Calculated properties

Within DFT-PBE, 4H-SiC (space group P63mc) (remark: doubtful: it includes the strain energy of another functional's geometry) is found to have a relative energy vs. the P3m1 polymorph of -0.07 meV per atom.